{"formula": "triclinic potassium orthostannate", "sg": "No. 2", "case": "ε_biax = -1.5% in the (001) plane, all other strains zero", "xc": "PBEsol", "average electron effective mass [m_0]": 0.46}
{"formula": "Cd2BiAsS6", "sg": "P-31m", "case": "P-31m order with 33% unlike pairs", "xc": "PET-MAD-S 1.6 (machine-learned potential)", "enthalpy of formation [eV per atom]": -0.3}
{"formula": "trigonal In3Ga5Se6S2", "sg": "No. 156", "case": "biaxially strained by -1% in the (0001) plane", "xc": "PET-OMAD-S+D3(BJ) (machine-learned potential)", "atomic volume [Å3/atom]": 24}
{"formula": "rhombohedral In3Al2PSb4", "sg": "No. 160", "xc": "PBE", "enthalpy of formation [eV per atom]": -0.1}
{"formula": "Rh2Co3Al5", "sg": "P-6m2", "xc": "PET-OMat-S (machine-learned potential)", "stiffness matrix element C44 [GPa]": 15.64, "Hill-averaged Poisson ratio": 0.360, "longitudinal sound velocity v_l (polycrystalline) [km s⁻¹]": 4.975, "isotropic aggregate V_S [km s⁻¹]": 2.328, "Debye temperature from elastic constants [K]": 323.2}
{"formula": "tetragonal La2SbF2Cl", "sg": "No. 99", "xc": "rVV10", "remark": "doubtful: the gap is so narrow that the bands may be inverted", "average electron effective mass [m_0]": 0.15}
{"formula": "trigonal Zn2SeTe", "sg": "No. 156", "xc": "LDA", "lowest zone-center optical phonon frequency (negative if imaginary) [1/cm]": 45.23}
{"formula": "monoclinic Hf5As5O2", "sg": "No. 12", "xc": "SevenNet-0 (machine-learned potential)", "atomic volume [Å3/atom]": 18}